First-principles data

formula	space group	system	method	result
MoCrO6	Amm2	-0.75% biaxial strain in the (001) plane	HSE06	calculated E_g 2.90 eV
tetragonal ordered ZnS0.4Se0.6	#119	-	WC	m_h* (harmonic average over directions) 0.252 mₑ
monoclinic PtNi5	#10	-	optB88-vdW	density of states within about 0.2 eV of the Fermi energy 1.681 states/eV per atom; spin polarization ratio near the Fermi energy -74.92 %; maximum atom-resolved spin moment 0.697 μB
orthorhombic MgSiAs2	#33	-	PBE	ΔH_f -0.31 eV atom⁻¹